Computed values

r2SCAN+D3(BJ) gives Cu incorporated on the Ag sublattice in AgC₄N₃ in No. 46 (1 of 4 replaced) a ΔE_sub of -0.58 eV.